Simulation summary

ClV⁺ in strained 3C-SiC (side: Sn, back: Ge, ε = (+0.3, +2, −2)%) by PBE (216 sites) -> longitudinal zero-field splitting 859.3 MHz, isotropic part of the ¹³C hyperfine tensor at C1 80.0 MHz, anisotropic hyperfine constant b of ¹³C at C1 19.9 MHz